DFT results

Within GGA-PBEsol, Ta2V3C2N3 [No. 187] is found to have an elastic stiffness c33 of 846.8 GPa, an elastic stiffness c44 of 173.0 GPa, a polycrystalline Poisson's ratio ν (Hill average) of 0.247, an isotropic aggregate VP of 7.671 km s⁻¹, a vt (polycrystal) of 4.445 km s⁻¹ and a Debye temperature from elastic constants of 691.3 K.
Sc2ZrAlN [P4/mmm] was studied in GGA-PBEsol, where its elastic stiffness c33 equals 289.6 GPa, its elastic stiffness c44 equals 83.06 GPa, its orientationally averaged unscreened plasma frequency equals 3.759 eV, its basal-plane Drude plasma energy ħω_p equals 3.565 eV, its ωp ∥ c equals 4.119 eV and its ρ × λ (directional average) equals 15.48 10⁻¹⁶ Ω m².
Within rVV10, NbHfS4 [No. 187] is found to have an elastic stiffness c33 of 45.99 GPa, an elastic stiffness c44 of 5.34 GPa and a polycrystalline Poisson's ratio ν (Hill average) of 0.312.
Cu2ScAlS4 [No. 121] was studied in GGA-PBEsol, where its elastic stiffness c33 equals 95.42 GPa, its elastic stiffness c44 equals 20.41 GPa and its polycrystalline Poisson's ratio ν (Hill average) equals 0.408.
Within GGA-PBEsol, LaRu2Ga2C [No. 123] is found to have an elastic stiffness c33 of 240.3 GPa, an elastic stiffness c44 of 84.47 GPa, a polycrystalline Poisson's ratio ν (Hill average) of 0.245, an isotropic aggregate VP of 5.896 km s⁻¹, a vt (polycrystal) of 3.428 km s⁻¹ and a Debye temperature from elastic constants of 452.2 K.
Within GGA-PBEsol, BaB2GeO6 [No. 148] is found to have an elastic stiffness c33 of 120.5 GPa, an elastic stiffness c44 of 34.32 GPa, a polycrystalline Poisson's ratio ν (Hill average) of 0.318, an isotropic aggregate VP of 6.313 km s⁻¹, a vt (polycrystal) of 3.264 km s⁻¹ and a Debye temperature from elastic constants of 479.5 K.
Within LDA, CdZrN2 [No. 166] is found to have an elastic stiffness c33 of 294.4 GPa, an elastic stiffness c44 of 32.55 GPa and a polycrystalline Poisson's ratio ν (Hill average) of 0.336.
BaMnGa2Ge [P4/mmm] was studied in HSE, where its elastic stiffness c33 equals 234.7 GPa, its elastic stiffness c44 equals 43.41 GPa, its polycrystalline Poisson's ratio ν (Hill average) equals 0.209, its isotropic aggregate VP equals 5.016 km s⁻¹, its vt (polycrystal) equals 3.041 km s⁻¹ and its Debye temperature from elastic constants equals 366.0 K.
Within GGA-PBEsol, AuCoS2 [No. 194] is found to have an elastic stiffness c33 of 373.7 GPa, an elastic stiffness c44 of 25.43 GPa, a polycrystalline Poisson's ratio ν (Hill average) of 0.340, an isotropic aggregate VP of 4.778 km s⁻¹, a vt (polycrystal) of 2.354 km s⁻¹ and a Debye temperature from elastic constants of 310.6 K.
Within GGA-PBEsol, TiAuAl [No. 189] is found to have an elastic stiffness c33 of 148.2 GPa, an elastic stiffness c44 of 75.88 GPa, a polycrystalline Poisson's ratio ν (Hill average) of 0.337, an isotropic aggregate VP of 4.779 km s⁻¹, a vt (polycrystal) of 2.368 km s⁻¹ and a Debye temperature from elastic constants of 312.2 K.
Within GGA-PBEsol, Hf2Zr3NbN6 [No. 187] is found to have an elastic stiffness c33 of 556.0 GPa, an elastic stiffness c44 of 135.6 GPa, a polycrystalline Poisson's ratio ν (Hill average) of 0.252, an isotropic aggregate VP of 7.161 km s⁻¹, a vt (polycrystal) of 4.125 km s⁻¹ and a Debye temperature from elastic constants of 605.6 K.
Sc3S2 [No. 166] was studied in HSE12, where its elastic stiffness c33 equals 161.8 GPa, its elastic stiffness c44 equals 63.22 GPa, its polycrystalline Poisson's ratio ν (Hill average) equals 0.236, its isotropic aggregate VP equals 7.104 km s⁻¹, its vt (polycrystal) equals 4.175 km s⁻¹ and its Debye temperature from elastic constants equals 513.0 K.